Simulation summary

* ferroelectric orthorhombic (Pca2_1) HfO2 with 1.56% uncompensated oxygen vacancies (per O site), Hf32O63 supercell in its lowest-energy orientation, clamped to the 0% biaxially strained (001) plane of the polar phase: HSE06 on r²SCAN+rVV10 geometries (remark: not checked against measurements) energy referenced to the polar Pca21 film 0.0 meV per formula unit
* cubic ordered Ga0.25Al0.75P in P-43m, No. 215, substitutional magnesium impurity at the aluminum site (Mg_Al), atomically ordered alloy: HSE06 + a hydrogenic model with r²SCAN's band mass (remark: not converged with the cell's size; not checked against measurements) (0/-) acceptor level above the valence band 0.12 eV, (0/-) acceptor level below the conduction band 2.19 eV
* Rh-doped Σ5 (210)[001] symmetric tilt grain boundary of bcc Mo, Mo substitutional site, 0.3 Å off the boundary plane, 1 solute/0.89 nm²: r2SCAN (remark: this method missed its lab check) impurity segregation energy with respect to the substitutional position in bulk Mo (negative = attractive) -1.20 eV
* single Co adatom on Cu(111) with Mn in a quarter of its top layer: PBEsol (remark: the added element's arrangement is assumed) nearest Mn neighbor distance at the minimum-energy binding site 2.14 angstrom, height above the topmost atom of the clean surface at the most stable adsorption site 1.59 angstrom, Bader charge q in the most favorable site 0.04 e, Hirshfeld spin moment (absolute value) of the adsorbed atom at its global-minimum adsorption site 1.95 μ_B
* α-quartz SiO2(10-10) with 7.6 vicinal silanols per nm², etch step (*O)3Si(OH) + HCl(g) → (*O)2SiCl(OH) + *OH (HCl breaking the Si-O back bond), 1.31 nm² cell: r²SCAN+rVV10 (remark: so low a frequency is only rough) TS imaginary frequency (lower bound) 194 cm⁻¹
* pristine Ta(110), surface Ta atom (bonded to H and 10 Ta; level with the adsorbate-free surface's top heavy atom; one of 4 alike) beside reacted SiH4 (split into SiH (on Ta) and 3 × H (on Ta)), surface concentration Γ = 0.81 nm⁻²: r²SCAN ΔSCF on r²SCAN+rVV10 geometries (remark: its lab check passed, but had no case like this; other products may be lower) Ta 4f7/2 core-level binding energy relative to EF (calibrated against one experimental peak) 21.89 eV, Ta 4f7/2 relative binding energy (substrate line set to zero) 0.32 eV, Ta 4f7/2 CLS in the initial-state approximation, relative to the substrate peak 0.41 eV, core-hole screening contribution to the Ta 4f7/2 BE shift relative to the substrate signal -0.09 eV
* ZB AlN:Si,C (8.33% of cations replaced by Si, 8.33% of anions by C), no applied stress, one SQS realization with cell contents Al44Si4C4N44: LDA (remark: the same calculation in HSE06 missed its lab check) computed band gap (counting any defect levels) 2.26 eV
* clean rutile-type SnO2(110), etch step *OH + *OH → *O + H2O(g) (H2O forming from OH and a neighbouring OH; once the site has reacted with 2 HCl), cell area 1.29 nm²: r²SCAN+rVV10 (remark: not checked against measurements; sensitive to the slab's thickness; the initial surface may have a lower form) ΔE‡ 2.35 eV, reverse barrier from the adsorbed products 0.71 eV
* reaction (Cp)* → cyclo[CCHCHCHCH]* + H* on Si/Ti-terminated C54-TiSi2(131) (axes a < b < c): harmonic transition-state theory on optB88-vdW//rev-vdW-DF2 (remark: the same calculation in rev-vdW-DF2 missed its lab check on barriers) log10 k_fwd (s⁻¹) at 200 °C -2.1, log10 k_fwd (s⁻¹) at 300 °C 0.4, log10 k_fwd (s⁻¹) at 400 °C 2.3, lg(k_rev/s⁻¹) at 300 °C, site-normalised, unit coverages 1.4
* ZnS in F-43m, in tension along [110], other stresses relaxed: r2SCAN ε_trans (⊥ load, ⊥ [001]) at ε_axial = +1% 0.0 %, ε_trans (⊥ load, ⊥ [001]) at ε_axial = +2.5% 0.1 %, ε_trans (⊥ load, ⊥ [001]) at ε_axial = +5% 0.2 %, ε_trans (⊥ load, ⊥ [001]) at ε_axial = +7.5% 0.4 %, ε_trans (⊥ load, ⊥ [001]) at ε_axial = +10% 0.6 %, ε_trans (⊥ load, ⊥ [001]) at ε_axial = +12.5% 0.8 %
* monoclinic zirconium dioxide in P2_1/c, No. 14, scandium–hydrogen complex (Sc_Zr–H_i), charge +1, spin 1/2, about C1 symmetry, nucleus: H with 1 O at 0.98 Å and 1 Sc at 2.28 Å, part of the defect, 2.66 Å from the atom with the most spin: PBEsol on HSE06 geometries (remark: a lower, rearranged state exists) isotropic ¹H HFCC a_iso 0.22 MHz, axial component b of the ¹H hyperfine tensor (with A∥ = a + 2b) 1.88 MHz, integrated spin magnetization in the atom's Voronoi volume -0.001 electrons
* the first transition state in the aqueous cleavage of the In-N bond of InF2(H2O)-NHIn(OH)2(H2O) (a cluster model of InN) by HF2⁻, 3 further explicit waters, etchant at 1 mol/L, a path on which the metal first binds the new group; at this point: In-F forms and In-O breaks: B3LYP-D4/C-PCM length of the In–N bond to the leaving group 2.183 angstrom, magnitude of the imaginary frequency ν‡ 85 cm⁻¹, In-F distance (forming bond) 2.488 angstrom, entering group–reaction centre–leaving group angle 82 degrees
* 4H-SiC in P63mc, Si on C's site next to Ti on Si's site, in its lowest form at each charge: DD-r²SCAN (remark: not checked against measurements) (+/0) donor level above the valence band 0.85 eV, ∂(ε(+1/0) − E_VBM)/∂P 5 meV/GPa, pressure coefficient of EC − ε(+1/0) -2 meV/GPa
* diffusion of the pair of substitutional Ru and a vacancy on Al sites in bulk CsCl-type RhAl: RPBE (remark: not checked against measurements; not relaxed in its magnetic state; a lower path may exist) Em 2.96 eV
* HfZrO4 in P-1, Ce on Hf's site, an ordered alloy: HSE06 (remark: a further charge may be stable; not checked against measurements) most positive stable charge state 0.00 e, minimum stable charge q_min -1 e
* hexagonal ruthenium metal in P6_3/mmc, No. 194, (0001) cleavage through a layer of substitutional Ta on Ru sites, tantalum sheet concentration 15.79/nm², equivalent to 1 in each primitive planar cell, neutral supercell, to be split at an interlayer distance of 2.13 Å, Ta in the still intact crystal: r2SCAN (remark: may be of another magnetic state) q_Bader(Ta) 0.59 e, minimum Ta-Ta distance 2.704 angstrom, sheet-normal dilatation 0.42 angstrom
* Sn on Ta's site in amorphous Ta39Al14N47, mean over sites: r2SCAN (remark: not checked against measurements; a learned potential made the glass; some hops don't start from their lowest state; sites were chosen for an easy hop of the host's atom) binding energy with an adjacent tantalum vacancy, positive when binding is favorable 0.13 eV, barrier to jump into a neighbouring Ta vacancy 0.57 eV, ΔQ relative to Ta self-diffusion (ΔEm − Eb, vacancy mechanism, Eb > 0 for attraction) -1.03 eV
* hexagonal aluminum nitride in P6_3mc, No. 186, (10-14) surface, wurtzite, 18.1 Å slab with 1×1 periodicity, relaxed, gap between planes at the cut 0.38 Å, Al termination on both faces, on one face, Al at a depth of 1.30 Å below the outermost atom: r2SCAN (remark: the clean faces are a reconstruction, which may need heat to form; may depend on the slab's thickness) outward displacement from the ideal bulk position -0.05 angstrom, in-plane shift Δr∥ from the bulk lattice site 0.05 angstrom, q_Bader 2.23 e, d_min(Al-N) 1.774 angstrom, site-resolved magnetic moment 0.03 μ_B
* *H2O → *OH + *H on CH2CHCH2*-precovered Rh(211), 2.8 CH2CHCH2* nm⁻², supercell area of 1.07 nm²: optB88-vdW//rev-vdW-DF2 (remark: the same calculation in rev-vdW-DF2 missed its lab check on clean surfaces' barriers; any barrier to entering the layer is left out) Ea,app (from the gas-phase reactant) 0.25 eV
* amorphous InGaZnO4 generated with a cooling rate of 3 K/ps, In atom (neighbours O at 2.05, 2.07, 2.18, 2.29 and 2.31 Å; nearest metal Ga at 3.11 Å; 2.08 Å from the defect) at an O vacancy holding one H (charge 0; as H on metal; the missing O was bonded to 1 In, 1 Ga and 2 Zn; nearest metals Ga at 2.0 Å, In at 2.1 Å, Zn at 2.1 Å, Ga at 2.9 Å and Zn at 3.3 Å): HSE06 on r²SCAN geometries (remark: not checked against measurements; a learned potential made the glass; this method's Ga and In couplings were 30 to 70% too small in two measured radicals; the isotropic part lacks core polarization; this form is never the stable one in HSE06) isotropic part of the ¹¹⁵In hyperfine tensor 711 MHz, smallest-magnitude principal value of the ¹¹⁵In hyperfine tensor 664 MHz, intermediate-magnitude principal value of the ¹¹⁵In hyperfine tensor 669 MHz, strongest principal hyperfine coupling to the indium-115 nucleus 798 MHz
* Ir(hfac)(CO)2 adsorbed on Ir(211) precovered with 7.7 CO per nm², 1.82 nm² cell, hfac: hexafluoroacetylacetonate: r²SCAN+rVV10//rev-vdW-DF2 (remark: the same calculation in rev-vdW-DF2 missed its lab check on clean surfaces; it may split as it lands; an adsorbed state may be short-lived) ΔE_ads relative to the clean surface (positive = weaker adsorption) 2.79 eV
* In2O3 (amorphous), O atom (bonded to 4 In; 3.10 Å from the defect) at interstitial H (charge -1; as a hydroxyl; nearest metals In at 2.5 Å, In at 2.7 Å, In at 2.9 Å, In at 2.9 Å and In at 3.1 Å): r2SCAN (remark: such values missed their lab check; a learned potential made the glass; the structure isn't a minimum in HSE06; it may ionize in a larger cell; metals trap two of the electrons, and in HSE06 such forms are almost never as stable as charge +1) ¹⁷O quadrupolar coupling constant C_Q -3.06 MHz, EFG asymmetry parameter η 0.69
* trigonal tungsten semicarbide in P-31m, No. 162, scandium diffusion via vacancies, W-site species + V_W pair, chemical-potential range cut off by elemental precipitation or spontaneous vacancies, stability against other compounds not imposed: RPBE on r²SCAN geometries (remark: the same calculation in r2SCAN missed its lab check; diffusion in real samples may be far faster) Ea for diffusion, equilibrium cv, W-rich 4.44 eV, Ea for diffusion, equilibrium cv, C-rich 4.39 eV
* R3m InGaZnO4 with 2.78% of the O atoms replaced by I (1.4×10²¹ cm⁻³), Ga/Zn layer-ordered crystal, charge-neutral dopants repeated periodically, Ga_1Zn_3-coordinated site, cell at the pristine-host r2SCAN lattice, spin-orbit omitted: r2SCAN (remark: not checked against measurements) Fermi velocity relative to that of the undoped band, corrected for supercell zone folding 1, Bloch character of the unfolded band at the Fermi energy 92 %, I-derived fraction of the band at the Fermi level EF 1.6 %, projected weight of the undoped band on the atom to be replaced, at the Fermi surface 1.2 %
* Si(100)-2×1 with each dimer capped by one NH2 and one H and all NH2 aligned along one side of the row, etch step (*Si)2(*SiH)Si(NH2) + HCl(g) → (*Si)2(*SiH)SiCl + NH3(g) (HCl replacing NH2), cell area 1.18 nm²: HSE06-D3(BJ)//r²SCAN+rVV10 (remark: r2SCAN+rVV10 missed its lab check on barriers; a higher saddle may lie on the way; the saddle covers only a later part of the step; the saddle covers only part of the step) reverse barrier from the adsorbed products 0.49 eV
* the gas-phase protolysis Sn(N(CH3)2)4 + HI → Sn(N(CH3)2)3I + HN(CH3)2: ωB97X-D3(BJ) d(Sn–I) of the new bond in the first product 2.67 angstrom, Mayer bond order (MBO) of the newly formed Sn–I bond in the first product 0.97, Hirshfeld charge q(Sn) in the first product 0.58 e, H-N bond length in the second product (bond formed by the reaction) 1.01 angstrom, MBO of the newly formed H–N bond in product 2 0.98
* fluorinated ZnO(0001) (wurtzite) with a bridging-F coverage of 5.6 nm⁻², etch step *ZnF + HF(g) → *ZnF-F + H (on 1 O), where F is shared with Zn and Zn (HF splitting its H-F bond), one Zn whose initial neighbour distances are O 1.93, O 1.93, O 1.94, F 2.07 Å, in a 1.08 nm² cell: RPBE//r²SCAN+rVV10 (remark: not checked against measurements; a barrierless path may exist; the polar slab has an unscreened field) forward barrier from the adsorbed state 1.41 eV, E(TS) − E(separated reactants) 0.83 eV, backward barrier 0.65 eV
* In_1 on Ag(100): r²SCAN+rVV10 (remark: this method missed its lab check on metal adatoms) adsorption energy referenced to the isolated gas-phase atom (negative if bound) -2.773 eV
* β-gallium(III) oxide, iron–magnesium complex (Fe_Ga–Mg_Ga), lowest-energy configuration for each charge state: r2SCAN (remark: the supercell may bias an open shell's anisotropy; not checked against measurements) lowest principal elastic dipole moment at charge 0 (positive sign: defect expands the lattice) -0.6 eV, intermediate eigenvalue of the elastic dipole tensor in charge state 0 (positive for lattice expansion) 1.2 eV, largest principal value of the elastic dipole tensor in charge state 0 (positive for lattice expansion) 4.3 eV
* cubic platinum dialuminide in Fm-3m, No. 225, unsupported (110) film with a thickness of 0.21 nm, made, 1-atomic-layer slab: RPBE on rescaled r²SCAN geometries density of states at the Fermi level 0.617 states/(eV atom)
* cubic gallium antimonide in F-43m, No. 216, pure shear stress on the (111) plane in the [11-2] direction: HSE06 on r²SCAN geometries (remark: the same calculation in r2SCAN missed its lab check; a rough estimate, from a coarse k-mesh) ideal shear strength (estimated at the r2SCAN peak strain) 4.42 GPa
* interstitial germanium impurity in amorphous hydrogenated carbon (a-C:H, 36% H), total cell charge 0, mean over cells of the lowest-energy site: r²SCAN+rVV10 on r²SCAN geometries (remark: not checked against measurements; the glass is a bond-switching model; the glass settled further in some cells) solution energy relative to bulk Ge 1.79 eV, insertion energy relative to an isolated Ge atom -2.27 eV